## Al2PAs [R3m], neutral Al-on-P antisite (site 2 of 4), 48-atom cell
PBEsol results
remark: doubtful: the moment doesn't fit the electron count, so bands are partly filled on this k-mesh
computed widest gap near the Fermi level: 0.231 eV
computed gap between filled and empty levels: 0.000 eV